DD-PBE0 on r2SCAN geometries predicts that an Al-atom interstitial in amorphous SiCN:H film material with hydrogen concentration of 39 at.% (mean of per-cell minimum-energy sites) (remark: not checked against measurements; the glass is a bond-switching model; charge or spin leaves the guest in some cells) has a (+/0) charge transition level above the VBM of 3.63 eV.
HSE06 gives Se-site P in free-standing GaSe single layer (remark: such values missed their lab check) a (+/0) charge transition level above the VBM of 0.41 eV, a (+/0) charge transition level below the CBM of 2.43 eV, a defect level ε(+1/0) with respect to the vacuum level of -5.90 eV, a (0/-) charge transition level above the VBM of 1.16 eV, a (0/-) charge transition level below the CBM of 1.69 eV and a defect level ε(0/-1) with respect to the vacuum level of -5.15 eV.
HSE06 gives Ge at the Li position (GeLi) in ferroelectric LN (remark: the host's gap is unsure) a (3+/+) charge transition level above the VBM of 4.12 eV and a (3+/+) charge transition level below the CBM of 1.11 eV.
dielectric-dependent range-separated hybrid r2SCAN predicts that Ag substituting for B in free-standing single-layer h-BN (remark: such values missed their lab check) has a (+/0) charge transition level above the VBM of 0.90 eV, a defect level ε(+1/0) with respect to the vacuum level of -6.95 eV, a (0/-) charge transition level above the VBM of 4.50 eV, a defect level ε(0/-1) with respect to the vacuum level of -3.35 eV, a (-/2-) charge transition level above the VBM of 6.94 eV and a defect level ε(-1/-2) with respect to the vacuum level of -0.90 eV.
HSE06 predicts that monolayer puckered SnSe (free-standing) containing O_Se (remark: one charge is never the lowest in HSE06 (negative U); such values missed their lab check) has a (+/0) charge transition level above the VBM of -0.39 eV, a (+/0) charge transition level below the CBM of 1.99 eV, a defect level ε(+1/0) with respect to the vacuum level of -5.16 eV, a (-/2-) charge transition level above the VBM of 1.60 eV, a (-/2-) charge transition level below the CBM of 0.00 eV and a defect level ε(-1/-2) with respect to the vacuum level of -3.17 eV.
r2SCAN+rVV10 with HSE06 band edges + a hydrogenic model with r2SCAN's band mass gives an interstitial B atom (B_{i}) in 1T-hafnium disulphide (P-3m1) (remark: a lower state may be missing; the guest may have taken a host atom's site; not converged with the cell's size) a (3+/2+) charge transition level above the VBM of 1.64 eV and a (3+/2+) charge transition level below the CBM of 0.21 eV.
r2SCAN+rVV10 with spin–orbit coupling predicts that GaS (monolayer, freestanding) with O2 in place of one sulfur atom (remark: an unsure charge correction; such values missed their lab check) has a (-/2-) charge transition level above the VBM of 3.67 eV, a (-/2-) charge transition level below the CBM of -0.86 eV and a defect level ε(-1/-2) with respect to the vacuum level of -2.82 eV.
HSE06 predicts that As at the O position (AsO) in monoclinic gallia (at the O site with 4 Ga neighbors (average distance 2.01 Å), spin moment 0 μB in the +3 charge state and 1 μB in the +2 charge state, with the +2 charge state in a metastable structure) (remark: it has rearranged away from the named sites; one charge is never the lowest (negative U)) has a (3+/2+) charge transition level above the VBM of 3.48 eV and a (3+/2+) charge transition level below the CBM of 0.73 eV.